Relaxed structures from a DFT study of randomly placed Cl atoms on Ir sites in Ir (Fm-3m); 2.9 per 100 lattice sites

They can include metastable forms, forms that only their symmetry keeps from distorting, and reference structures, such as a clean host or a free molecule. Many lattices were held, and may come from another functional. Learned potentials proposed many of the starting structures, and made any amorphous part.

A periodic cell (6 Cl and 202 Ir atoms), relaxed in PBEsol with the lattice free:
208
Lattice="3.8442 -9.608 9.612 3.8404 -7.6856 -11.5318 13.4405 5.7611 0.0018" pbc="T T T"
Ir 11.534 -5.784 -9.627
Ir 9.602 -3.839 -9.592
Ir 13.403 -3.822 -9.614
Ir 17.324 -3.827 -9.617
Ir 15.358 -1.934 -9.608
Ir 5.747 -7.684 -9.538
Ir 7.688 -5.734 -9.537
Ir 5.771 -9.627 -7.658
Ir 9.599 -9.624 -7.659
Ir 3.849 -7.671 -7.671
Ir 11.525 -7.697 -7.674
Ir 5.772 -5.755 -7.683
Ir 9.612 -5.761 -7.668
Ir 13.396 -5.784 -7.653
Ir 7.686 -3.825 -7.667
Ir 11.523 -3.845 -7.682
Ir 13.431 -1.922 -7.688
Ir 15.364 0.002 -7.683
Ir 7.692 -7.657 -7.621
Ir 17.326 -5.819 -7.641
Ir 15.329 -3.816 -7.642
Ir 5.763 -11.539 -5.762
Ir 9.599 -11.533 -5.766
Ir 7.686 -9.622 -5.776
Ir 11.524 -9.61 -5.755
Ir 5.766 -7.694 -5.758
Ir 9.604 -7.692 -5.753
Ir 13.432 -7.693 -5.755
Ir 3.883 -5.757 -5.786
Ir 15.355 -5.783 -5.758
Ir 13.427 -3.861 -5.753
Ir 5.757 -3.844 -5.76
Ir 9.608 -3.849 -5.753
Ir 15.403 -1.971 -5.807
Ir 7.689 -1.938 -5.789
Ir 11.513 -1.931 -5.766
Ir 13.397 0.041 -5.803
Ir 17.29 -7.704 -5.745
Ir 7.682 -5.759 -5.743
Ir 11.517 -5.766 -5.745
Ir 17.295 -3.86 -5.74
Cl 15.061 -0.29 -4.149
Ir 3.81 -3.872 -3.866
Ir 5.774 -1.919 -3.882
Ir 7.671 -0.05 -3.882
Ir 9.603 -13.444 -3.846
Ir 7.681 -11.53 -3.835
Ir 11.51 -11.524 -3.833
Ir 15.356 -11.527 -3.834
Ir 5.772 -9.624 -3.838
Ir 9.606 -9.615 -3.836
Ir 13.43 -9.609 -3.839
Ir 17.282 -9.609 -3.833
Ir 3.879 -7.713 -3.816
Ir 7.683 -7.695 -3.839
Ir 11.519 -7.691 -3.828
Ir 15.361 -7.693 -3.834
Ir 19.211 -7.698 -3.828
Ir 5.74 -5.769 -3.842
Ir 9.609 -5.775 -3.839
Ir 13.445 -5.775 -3.832
Ir 17.282 -5.781 -3.831
Ir 7.684 -3.858 -3.85
Ir 11.521 -3.842 -3.828
Ir 15.376 -3.846 -3.838
Ir 13.406 -1.971 -3.8
Ir 9.596 -1.93 -3.842
Ir 11.529 -0.017 -3.831
Ir 13.398 1.954 -3.834
Ir 1.895 -3.896 -1.972
Ir 5.798 -3.886 -1.963
Ir 5.865 0.06 -1.974
Ir 7.693 -17.284 -1.918
Ir 9.575 -15.337 -1.865
Ir 7.693 -13.454 -1.913
Ir 11.534 -13.46 -1.904
Ir 15.346 -13.417 -1.866
Ir 5.767 -11.539 -1.917
Ir 9.604 -11.529 -1.912
Ir 13.438 -11.518 -1.909
Ir 17.277 -11.52 -1.908
Ir 7.684 -9.615 -1.915
Ir 11.519 -9.609 -1.911
Ir 15.36 -9.605 -1.914
Ir 19.208 -9.612 -1.914
Ir 5.764 -7.698 -1.918
Ir 9.596 -7.69 -1.914
Ir 13.442 -7.69 -1.912
Ir 17.285 -7.693 -1.912
Ir 3.836 -5.77 -1.943
Ir 7.676 -5.776 -1.916
Ir 11.516 -5.778 -1.918
Ir 15.366 -5.774 -1.914
Ir 9.591 -3.855 -1.92
Ir 13.436 -3.863 -1.909
Ir 17.288 -3.859 -1.912
Ir 15.37 -1.973 -1.877
Ir 7.67 -1.896 -1.928
Ir 11.516 -1.947 -1.911
Ir 9.621 -0.051 -1.901
Ir 13.407 -0.014 -1.874
Ir 11.494 1.907 -1.882
Ir 13.439 3.826 -1.934
Cl 4.066 -2.203 -1.454
Cl 3.603 0.37 -0.52
Ir 7.682 -15.374 0.011
Ir 9.609 -13.438 0.015
Ir 7.686 -11.527 0.004
Ir 11.523 -11.529 0.009
Ir 15.358 -11.511 0.021
Ir 5.761 -9.618 0.008
Ir 9.605 -9.611 0.005
Ir 13.443 -9.614 0.006
Ir 17.293 -9.609 0.006
Ir 3.844 -7.698 0
Ir 7.682 -7.7 0
Ir 11.522 -7.689 0.003
Ir 15.361 -7.69 -0.001
Ir 19.208 -7.692 0.005
Ir 5.767 -5.786 0.015
Ir 9.597 -5.766 -0.001
Ir 13.438 -5.773 0.004
Ir 17.285 -5.774 0.005
Ir 3.804 -3.971 0.036
Ir 7.694 -3.864 0.01
Ir 11.511 -3.86 0.01
Ir 15.359 -3.867 0.013
Ir 1.823 -1.988 0
Ir 13.435 -1.951 0.008
Ir 5.86 -1.934 0.032
Ir 9.595 -1.935 0.004
Ir 7.674 0 0.019
Ir 11.508 -0.015 0.01
Ir 15.351 -0.036 -0.023
Ir 5.797 1.938 0.026
Ir 13.443 1.879 -0.031
Ir 11.524 3.867 -0.021
Ir 9.634 1.897 0.065
Cl 3.828 -1.413 1.466
Ir 7.681 -13.446 1.924
Ir 5.758 -11.524 1.917
Ir 9.597 -11.531 1.928
Ir 13.443 -11.524 1.942
Ir 7.681 -9.615 1.919
Ir 11.523 -9.604 1.919
Ir 15.369 -9.612 1.921
Ir 5.762 -7.694 1.933
Ir 9.597 -7.684 1.921
Ir 13.44 -7.689 1.918
Ir 17.28 -7.684 1.912
Ir 3.838 -5.762 1.937
Ir 7.681 -5.787 1.923
Ir 11.519 -5.772 1.922
Ir 15.364 -5.768 1.926
Ir 1.895 -3.884 1.934
Ir 5.776 -3.865 1.95
Ir 13.43 -3.853 1.926
Ir 9.6 -3.846 1.925
Ir 17.279 -3.841 1.927
Ir 7.66 -1.937 1.94
Ir 11.518 -1.903 1.922
Ir 15.366 -1.945 1.931
Ir 13.458 -0.065 1.915
Ir 9.596 -0.021 1.924
Ir 5.766 0.018 1.964
Cl 11.782 2.158 2.26
Ir 5.773 -13.407 3.818
Ir 5.761 -9.616 3.846
Ir 9.6 -9.614 3.832
Ir 13.445 -9.61 3.842
Ir 7.676 -7.69 3.83
Ir 11.521 -7.696 3.847
Ir 15.345 -7.687 3.848
Ir 5.754 -5.76 3.844
Ir 9.597 -5.758 3.83
Ir 13.443 -5.766 3.836
Ir 17.272 -5.771 3.837
Ir 3.834 -3.845 3.843
Ir 7.68 -3.829 3.833
Ir 11.519 -3.845 3.845
Ir 15.353 -3.845 3.838
Ir 7.681 -11.532 3.867
Ir 3.84 -7.7 3.856
Ir 9.606 -1.928 3.858
Ir 13.437 -1.934 3.856
Ir 11.502 -0.055 3.884
Ir 15.372 -0.021 3.857
Ir 7.687 -9.609 5.743
Ir 9.582 -7.692 5.704
Ir 13.482 -7.734 5.738
Ir 7.679 -5.75 5.749
Ir 11.485 -5.722 5.723
Ir 5.764 -11.563 5.759
Ir 5.757 -7.682 5.752
Ir 3.842 -5.77 5.771
Ir 15.363 -5.752 5.763
Ir 17.277 -3.853 5.763
Ir 9.592 -3.835 5.768
Ir 13.454 -3.845 5.767
Ir 11.524 -1.932 5.788
Ir 15.364 -1.938 5.781
Cl 11.832 -7.343 7.421
Ir 5.69 -9.65 7.614
Ir 7.771 -7.607 7.593
Ir 3.844 -7.663 7.679
Ir 9.574 -5.711 7.703
Ir 13.484 -5.72 7.741
Ir 15.366 -3.838 7.696

A periodic cell (6 Cl and 202 Ir atoms), relaxed in PBEsol with the lattice free:
208
Lattice="3.8427 -7.6943 -11.5348 -11.5256 3.8417 -7.6855 7.6805 11.5266 -3.8368" pbc="T T T"
Ir -1.93 3.843 -21.136
Ir -0.009 5.757 -21.135
Ir -5.77 -1.924 -19.218
Ir -3.838 -0.007 -19.225
Ir -1.935 1.918 -19.216
Ir -3.846 3.834 -19.217
Ir -0.014 3.84 -19.203
Ir -1.934 5.757 -19.219
Ir 1.905 5.767 -19.198
Ir -0.012 7.676 -19.218
Ir -5.771 -3.849 -17.301
Ir -7.689 -1.931 -17.303
Ir -3.852 -1.92 -17.297
Ir -5.758 -0.01 -17.299
Ir -1.924 -0.011 -17.293
Ir 1.925 -0.001 -17.287
Ir -3.841 1.906 -17.3
Ir -0.012 1.919 -17.284
Ir 3.851 1.91 -17.288
Ir -1.931 3.843 -17.289
Ir 1.92 3.835 -17.287
Ir 5.77 3.829 -17.286
Ir -3.853 5.75 -17.302
Ir -0.009 5.751 -17.309
Ir 3.85 5.75 -17.298
Ir -1.94 7.678 -17.307
Ir 1.907 7.67 -17.287
Ir -0.035 9.586 -17.308
Ir -3.85 -3.854 -15.369
Ir 0.003 -3.844 -15.356
Ir -5.769 -1.937 -15.386
Ir -1.923 -1.93 -15.378
Ir 1.928 -1.916 -15.361
Ir -7.687 -0.009 -15.384
Ir -3.841 -0.019 -15.359
Ir 0.008 -0.005 -15.383
Ir 3.852 -0.005 -15.368
Ir -5.77 1.91 -15.389
Ir -1.922 1.917 -15.377
Ir 1.928 1.913 -15.372
Ir 5.769 1.909 -15.368
Ir -3.857 3.829 -15.383
Ir 0.004 3.829 -15.378
Ir 3.848 3.833 -15.373
Ir 7.694 3.821 -15.368
Ir -1.923 5.749 -15.39
Ir 1.912 5.711 -15.403
Ir 5.78 5.745 -15.382
Ir -0.055 7.649 -15.405
Ir -3.85 7.675 -15.377
Ir 3.877 7.657 -15.406
Ir 1.838 9.587 -15.404
Ir -1.932 9.604 -15.35
Cl 2.227 8.001 -13.69
Ir -1.917 -3.852 -13.451
Ir 1.926 -3.852 -13.452
Ir -3.83 -1.956 -13.475
Ir -0.001 -1.928 -13.452
Ir -5.815 -0.041 -13.495
Ir -1.886 -0.019 -13.474
Ir 1.923 -0.005 -13.453
Ir -7.699 1.916 -13.468
Ir -3.807 1.948 -13.493
Ir 0.006 1.914 -13.453
Ir 3.845 1.912 -13.455
Ir -5.781 3.837 -13.467
Ir -1.917 3.825 -13.48
Ir 5.77 3.825 -13.458
Ir 9.601 3.837 -13.451
Ir 1.929 3.854 -13.456
Ir -3.853 5.74 -13.471
Ir 0.009 5.749 -13.472
Ir -1.908 7.638 -13.496
Ir -5.772 7.673 -13.461
Ir -3.85 9.61 -13.469
Ir -0.003 -5.773 -13.449
Ir 3.845 -1.92 -13.442
Ir 5.771 -0.008 -13.449
Ir 7.682 1.911 -13.45
Ir 3.871 5.716 -13.44
Ir 7.682 5.751 -13.448
Ir 5.751 7.665 -13.448
Ir -0.066 9.624 -13.43
Ir -1.937 11.517 -13.443
Cl -4.182 0.306 -11.743
Ir -1.908 5.727 -11.601
Ir -5.776 5.771 -11.555
Ir 0.021 7.628 -11.575
Ir -3.868 7.673 -11.606
Ir 1.917 -5.766 -11.533
Ir 0.006 -3.851 -11.527
Ir 3.849 -3.859 -11.534
Ir -1.903 -1.929 -11.542
Ir 1.922 -1.933 -11.534
Ir 5.764 -1.931 -11.53
Ir -7.693 -0.007 -11.523
Ir -0.014 -0.013 -11.537
Ir 3.847 -0.018 -11.541
Ir -9.613 1.922 -11.538
Ir -1.856 1.941 -11.529
Ir 1.931 1.908 -11.536
Ir 5.759 1.91 -11.526
Ir -5.836 1.957 -11.478
Ir -7.694 3.845 -11.538
Ir -3.838 3.813 -11.539
Ir 0.023 3.843 -11.542
Ir 3.847 3.836 -11.538
Ir 7.683 3.834 -11.525
Ir 5.772 5.746 -11.529
Ir 1.915 5.754 -11.532
Ir 9.595 5.756 -11.537
Ir 3.875 7.655 -11.486
Ir 7.677 7.681 -11.53
Ir -5.738 9.617 -11.53
Ir 1.863 9.671 -11.49
Ir -3.851 11.544 -11.539
Ir 0.001 11.556 -11.522
Ir -1.905 13.419 -11.529
Cl -1.851 9.131 -11.058
Ir -5.79 3.878 -9.65
Ir -3.888 5.729 -9.682
Ir 1.924 -3.856 -9.616
Ir -3.798 -1.889 -9.582
Ir 0.004 -1.941 -9.622
Ir 3.841 -1.933 -9.614
Ir -5.814 -0.027 -9.569
Ir -1.904 -0.033 -9.622
Ir 1.928 -0.013 -9.62
Ir 5.762 -0.013 -9.617
Ir -7.717 1.921 -9.604
Ir -3.79 1.912 -9.637
Ir 0.021 1.907 -9.606
Ir 3.849 1.916 -9.624
Ir -9.611 3.845 -9.612
Ir 1.954 3.83 -9.617
Ir 5.76 3.833 -9.611
Ir -1.902 3.856 -9.635
Ir 0.052 5.735 -9.621
Ir -7.692 5.774 -9.608
Ir 3.852 5.764 -9.608
Ir 7.679 5.754 -9.607
Ir -5.756 7.692 -9.617
Ir 1.906 7.684 -9.64
Ir 5.772 7.684 -9.601
Ir 9.596 7.674 -9.608
Ir -7.678 9.607 -9.602
Ir 0.003 9.645 -9.564
Ir 3.833 9.593 -9.605
Ir -3.871 9.672 -9.593
Ir 1.914 11.498 -9.559
Ir -1.932 11.574 -9.572
Ir -0.051 13.449 -9.56
Cl -2.18 7.263 -9.181
Ir -1.898 -1.936 -7.681
Ir 1.927 -1.935 -7.694
Ir -3.812 -0.048 -7.726
Ir 0.03 -0.044 -7.713
Ir 3.841 -0.01 -7.695
Ir -1.967 1.875 -7.741
Ir 1.974 1.909 -7.727
Ir 5.758 1.908 -7.695
Ir 0.065 3.85 -7.72
Ir 3.855 3.837 -7.678
Ir -7.729 3.863 -7.7
Ir -3.821 3.874 -7.732
Ir -5.784 5.748 -7.699
Ir 1.933 5.768 -7.687
Ir 5.761 5.76 -7.693
Ir 0.041 7.699 -7.657
Ir 3.84 7.681 -7.688
Ir 7.675 7.682 -7.691
Ir 1.923 9.594 -7.675
Ir 5.769 9.601 -7.675
Ir 0 11.535 -7.661
Ir 3.849 11.51 -7.659
Ir 1.921 13.437 -7.689
Ir -1.854 5.685 -7.598
Ir -3.89 7.736 -7.635
Ir -1.917 9.67 -7.646
Cl -5.471 2.192 -7.371
Cl -0.291 2.172 -6.073
Ir 0.017 -1.901 -5.755
Ir 1.92 -0.016 -5.77
Ir 3.811 1.908 -5.761
Ir -3.842 5.758 -5.753
Ir 3.857 5.771 -5.765
Ir 1.932 7.687 -5.754
Ir 5.759 7.677 -5.763
Ir 3.849 9.604 -5.758
Ir 7.689 9.594 -5.754
Ir -1.931 -0.056 -5.747
Ir -3.784 1.863 -5.714
Ir -5.804 3.88 -5.723
Ir -1.948 3.875 -5.695
Ir 1.972 3.866 -5.744
Ir 0.031 5.75 -5.731
Ir 5.767 11.519 -5.749
Ir 0.004 0.001 -3.837
Ir -1.94 1.899 -3.788
Ir 1.915 1.924 -3.843
Ir 3.843 3.849 -3.843
Ir 0.014 3.867 -3.792
Ir 1.933 5.765 -3.829
Ir 3.843 7.685 -3.842
Ir 5.762 9.61 -3.836
Ir 0.007 1.916 -1.941
Ir 1.919 3.844 -1.919
Ir -0.001 -0.001 0

A periodic cell (6 Cl and 202 Ir atoms), relaxed in PBEsol with the lattice free:
208
Lattice="0.0035 11.5289 -7.6853 -0.0068 -7.6854 -11.5271 -15.3743 -0.0074 -0.004" pbc="T T T"
Cl -1.662 3.55 -17.599
Ir -11.541 1.906 -17.282
Ir -3.882 1.89 -17.274
Ir -7.672 1.955 -17.3
Ir -13.467 3.839 -17.285
Ir -9.636 3.798 -17.31
Ir -5.739 3.834 -17.294
Ir -15.347 1.876 -17.247
Ir -7.69 -0.016 -15.367
Ir -3.852 -0.015 -15.367
Ir -0.017 -0.019 -15.359
Ir -13.452 1.923 -15.355
Ir -9.606 1.916 -15.378
Ir -5.765 1.916 -15.373
Ir -11.538 3.842 -15.366
Ir -3.847 3.838 -15.364
Ir -13.458 5.756 -15.372
Ir -5.696 5.758 -15.352
Ir -1.92 5.764 -15.364
Ir -13.483 -1.95 -15.336
Ir -11.522 0.009 -15.334
Ir -1.936 1.887 -15.323
Ir -7.675 3.803 -15.346
Ir -15.359 3.862 -15.333
Ir -9.673 5.745 -15.285
Ir -13.465 -3.852 -13.457
Ir -9.622 -3.854 -13.469
Ir -5.766 -3.844 -13.456
Ir -1.924 -3.838 -13.457
Ir -11.53 -1.935 -13.478
Ir -7.69 -1.918 -13.455
Ir -3.845 -1.925 -13.451
Ir -13.461 -0.013 -13.455
Ir -9.621 -0.014 -13.455
Ir -5.757 -0.009 -13.451
Ir -11.545 1.911 -13.45
Ir -7.692 1.893 -13.458
Ir -3.838 1.913 -13.453
Ir -9.631 3.8 -13.479
Ir -1.921 3.838 -13.471
Ir -7.65 5.752 -13.499
Ir -0.01 -1.926 -13.431
Ir -1.923 -0.009 -13.44
Ir -0.005 1.914 -13.45
Ir -13.462 3.83 -13.441
Ir -5.745 3.818 -13.446
Ir -15.373 5.756 -13.444
Ir -11.541 5.768 -13.439
Ir -3.825 5.76 -13.443
Ir -5.729 7.634 -13.414
Ir -13.451 7.68 -13.449
Ir -9.63 7.658 -13.415
Ir -9.644 -5.793 -11.579
Ir -1.941 -5.719 -11.56
Ir -11.555 -3.854 -11.554
Ir -7.674 -3.832 -11.595
Ir -11.592 3.8 -11.553
Ir -7.635 3.784 -11.578
Ir -13.453 -5.769 -11.531
Ir -5.751 -5.773 -11.547
Ir -0.007 -3.852 -11.522
Ir -3.84 -3.844 -11.531
Ir -13.469 -1.93 -11.544
Ir -9.636 -1.923 -11.541
Ir -5.76 -1.921 -11.525
Ir -1.912 -1.92 -11.54
Ir -11.55 -0.003 -11.534
Ir -7.687 0.013 -11.548
Ir -3.836 -0.007 -11.528
Ir -0.002 0.005 -11.521
Ir -13.477 1.9 -11.526
Ir -9.617 1.919 -11.531
Ir -5.758 1.92 -11.536
Ir -1.924 1.917 -11.525
Ir -3.829 3.84 -11.531
Ir -0.009 3.843 -11.526
Ir -13.429 5.764 -11.528
Ir -5.778 5.758 -11.519
Ir -1.925 5.756 -11.536
Ir -15.368 7.67 -11.525
Ir -11.539 7.679 -11.525
Ir -7.659 7.716 -11.512
Ir -3.83 7.676 -11.523
Cl -9.3 5.431 -11.246
Ir -9.676 -3.852 -9.673
Ir -7.645 -1.999 -9.716
Ir -5.736 0.028 -9.658
Ir -11.528 -5.785 -9.611
Ir -3.87 -5.766 -9.606
Ir -15.351 -5.736 -9.588
Ir -1.929 -3.872 -9.599
Ir -13.454 -3.849 -9.61
Ir -5.716 -3.828 -9.632
Ir -11.586 -1.953 -9.638
Ir -3.834 -1.92 -9.61
Ir -0.01 -1.93 -9.604
Ir -13.468 -0.017 -9.608
Ir -9.661 0.023 -9.649
Ir -1.929 -0.016 -9.606
Ir -11.557 1.9 -9.614
Ir -7.675 1.93 -9.613
Ir -3.839 1.925 -9.61
Ir -0.013 1.916 -9.607
Ir -13.465 3.831 -9.618
Ir -9.661 3.792 -9.574
Ir -5.749 3.837 -9.602
Ir -1.921 3.843 -9.612
Ir -11.565 5.762 -9.57
Ir -7.638 5.802 -9.567
Ir -3.837 5.754 -9.606
Ir -0.005 5.763 -9.604
Ir -13.459 7.683 -9.617
Ir -9.615 7.729 -9.592
Ir -5.744 7.688 -9.603
Ir -1.916 7.679 -9.603
Ir -11.536 9.6 -9.609
Ir -7.683 9.608 -9.613
Ir -3.851 9.602 -9.619
Ir 0.003 9.603 -9.627
Cl -7.965 -5.458 -9.367
Cl -9.215 -1.681 -7.995
Ir -7.651 -3.91 -7.651
Ir -11.552 -3.848 -7.674
Ir -3.836 -3.843 -7.69
Ir -0.004 -3.842 -7.682
Ir -13.434 -1.932 -7.679
Ir -1.941 -1.929 -7.684
Ir -11.578 0.003 -7.674
Ir -3.802 0.012 -7.695
Ir -0.005 -0.009 -7.686
Ir -7.684 0.109 -7.685
Ir -13.47 1.913 -7.69
Ir -9.625 1.905 -7.681
Ir -5.747 1.91 -7.693
Ir -1.92 1.925 -7.69
Ir -11.538 3.79 -7.697
Ir -7.683 3.829 -7.673
Ir -3.84 3.844 -7.683
Ir -0.019 3.816 -7.683
Ir -13.509 5.711 -7.716
Ir -9.578 5.751 -7.725
Ir -5.764 5.759 -7.684
Ir -1.922 5.762 -7.68
Ir -11.49 7.734 -7.728
Ir -7.683 7.692 -7.68
Ir -3.847 7.669 -7.686
Ir -0.008 7.679 -7.689
Ir -13.453 9.603 -7.694
Ir -9.593 9.622 -7.685
Ir -5.761 9.606 -7.686
Ir -1.958 9.559 -7.736
Cl -6.122 -1.654 -7.384
Cl -11.808 6.07 -6.065
Ir -1.915 -3.84 -5.757
Ir -15.373 -1.93 -5.769
Ir -11.535 -1.93 -5.767
Ir -13.457 -0.01 -5.766
Ir -1.914 0.008 -5.764
Ir -11.536 1.939 -5.758
Ir -3.831 1.933 -5.761
Ir -0.012 1.91 -5.756
Ir -13.484 3.79 -5.752
Ir -9.612 3.839 -5.766
Ir -5.762 3.848 -5.765
Ir -1.926 3.841 -5.763
Ir -15.367 5.748 -5.767
Ir -7.708 5.762 -5.768
Ir -3.84 5.761 -5.764
Ir -5.771 7.675 -5.764
Ir -1.936 7.697 -5.756
Ir -7.717 -1.988 -5.683
Ir -3.801 -1.935 -5.743
Ir -9.636 0.024 -5.716
Ir -5.718 0.056 -5.715
Ir -7.689 1.938 -5.748
Ir -13.487 7.724 -5.723
Ir -9.557 7.72 -5.745
Ir -9.626 -1.955 -3.875
Ir -11.534 -0.011 -3.851
Ir -9.61 5.753 -3.851
Ir -13.462 -1.922 -3.84
Ir -5.741 -1.921 -3.846
Ir -1.915 -1.925 -3.844
Ir -15.374 -0.015 -3.844
Ir -7.689 -0.003 -3.831
Ir -3.84 -0.005 -3.834
Ir -13.448 1.91 -3.843
Ir -9.609 1.925 -3.839
Ir -5.767 1.927 -3.84
Ir -1.928 1.917 -3.835
Ir -11.533 3.837 -3.846
Ir -7.689 3.845 -3.848
Ir -0.004 3.838 -3.842
Ir -3.845 3.853 -3.847
Ir -5.768 5.762 -3.845
Ir -1.916 5.751 -3.842
Ir -13.461 -0.011 -1.921
Ir -9.607 -0.002 -1.924
Ir -5.771 0.008 -1.918
Ir -1.93 0.008 -1.91
Ir -15.371 1.918 -1.935
Ir -11.546 1.909 -1.935
Ir -7.685 1.917 -1.906
Ir -3.838 1.931 -1.936
Ir -15.339 0.032 -0.041
Ir -11.54 -0.005 -0.009
Ir -7.678 -0.001 -0.008
Ir -3.879 0.012 -0.029
